First-principles data

Mg2CdBN3 in P63/mmc by DFT (PBEsol) -> single-crystal elastic constant C44 17.39 GPa, Poisson's ratio (Voigt–Reuss–Hill average) 0.385, vL (polycrystal) 6.120 km s⁻¹, transverse wave speed cT in a polycrystalline solid 2.645 km s⁻¹, θD from the mean sound velocity 372.3 K
Hg₃Be₅S₇Se in P3m1, No. 156, +0.8% biaxial strain in the (10-10) plane by DFT (PBEsol) (remark: doubtful: the gap is so narrow that the bands may be inverted) -> CBM effective mass 0.16 m₀